Task: estimate the RPBE ΔSCF on r2SCAN+rVV10 geometries result for a surface Si atom (bonded to Si and 4 Ti, and to In of the adsorbate; level with the adsorbate-free surface's top heavy atom) beside reacted InCl3 (split into In (on Si) and 3 × Cl (on Ti)) on clean C54-TiSi2(001) slab (0.64 nm⁻² coverage) (remark: its lab check passed, but had no case like this; the thin slab distorts; the surface is metastable, as it has a lower form; other products may be lower).
Answer: core-level Si 2p3/2 binding energy (from the Fermi level, calibrated to one measured line) 99.20 eV and core-level Si 2p3/2 binding-energy shift (relative to the substrate's own line) 0.12 eV

Task: estimate the PBEsol ΔSCF on r2SCAN+rVV10 geometries result for a surface Si atom (bonded to 3 N, and to Si of the adsorbate; 0.1 Å below the adsorbate-free surface's top heavy atom) beside the adsorbed product of the step SiCl3* → SiCl2* + Cl* (earlier: Si2Cl6 dissociates at its bond to SiCl3; SiCl3 = trichlorosilyl) on adsorbate-free β-Si3N4(0001) (0.67 nm⁻² coverage) (remark: its lab check passed, but had no case like this; the surface is metastable, as it has a lower form; the product may have lower forms).
Answer: core-level Si 2p3/2 binding energy (from the vacuum level of the adsorbate-free surface, calibrated to one measured line) 107.01 eV and core-level Si 2p3/2 binding-energy shift (relative to the substrate's own line) 0.29 eV

Task: estimate the r2SCAN ΔSCF on r2SCAN+rVV10 geometries result for a Si atom (bonded to 3 C and Cl) of intact adsorbed SiMe3Cl on a-HfO2 (6.7 F/nm²) (0.84 nm⁻² coverage) (remark: its lab check passed, but had no case like this; one small patch, and a learned potential made the glass; the surface is metastable, as it has a lower form).
Answer: core-level Si 2p3/2 binding energy (from the vacuum level of the adsorbate-free surface, calibrated to one measured line) 107.23 eV

Task: estimate the r2SCAN ΔSCF on r2SCAN+rVV10 geometries result for a surface Si atom (bonded to 2 Si and Ge, and to Si of the adsorbate; 0.5 Å below the adsorbate-free surface's top heavy atom) beside reacted Si2H6 (split into SiH3 (on Si) and SiH3 (on Ge)) on bare Si0.5Ge0.5(100), with buckled dimers (p(2×2)) (coverage 0.82 per nm²) (remark: its lab check passed, but had no case like this; one random arrangement of the alloy; other products may be lower).
Answer: core-level Si 2p3/2 binding energy (from the vacuum level of the adsorbate-free surface, calibrated to one measured line) 104.08 eV, core-level Si 2p3/2 binding-energy shift (relative to the substrate's own line) -0.13 eV, initial-state part of the Si 2p3/2 shift (relative to the substrate's own line) -0.29 eV and final-state (screening) part of the Si 2p3/2 shift (relative to the substrate's own line) 0.16 eV

Task: estimate the PBEsol ΔSCF on r2SCAN+rVV10 geometries result for a Si atom (in C2H6ClO3Si; bonded to O, C and Cl, and to O of the surface) of the adsorbed product of the step O-SiMe2Cl* + O3 → O-SiMeCl(OOOMe)* (earlier: SiMe2Cl2 binds at O-H and loses Cl as HCl) on α-cristobalite SiO2(101) with 4.9 Q³ silanols/nm² (0.61 nm⁻² coverage) (remark: its lab check passed, but had no case like this; the product may have lower forms).
Answer: core-level Si 2p3/2 binding energy (from the vacuum level of the adsorbate-free surface, calibrated to one measured line) 108.00 eV and core-level Si 2p3/2 binding-energy shift (relative to the substrate's own line) -0.40 eV

Q: What does r2SCAN ΔSCF on r2SCAN+rVV10 geometries give for a surface Si atom (bonded to 3 Si, and to N of the adsorbate; 1.4 Å below the adsorbate-free surface's top heavy atom) beside reacted Ta(NMe2)5 (split into C8H24FN4Ta (with F from the slab, with no bond to the surface) and C2H6N (on Si)) on Si(100)-(2×1) with the dangling bond of every dimer atom saturated by one F (0.85 nm⁻² coverage) (remark: its lab check passed, but had no case like this; other products may be lower; less sure, as electrons probably drifted into a level that the hole pulls down)?
A: The core-level Si 2p3/2 binding energy (from the vacuum level of the adsorbate-free surface, calibrated to one measured line) is 106.14 eV, the core-level Si 2p3/2 binding-energy shift (relative to the substrate's own line) is 0.60 eV and the final-state (screening) part of the Si 2p3/2 shift (relative to the substrate's own line) is 0.47 eV.